ZrPtSSe₃ in No. 8; HSE06+D3; E_onset (α = 10 μm⁻¹): 1.872 eV; reflectance (589 nm): 38.74 %; index of refraction at 589 nm: 4.035; Im(ñ) at 589 nm: 0.998; index of refraction at 193 nm: 2.046; Im(ñ) at 193 nm: 1.889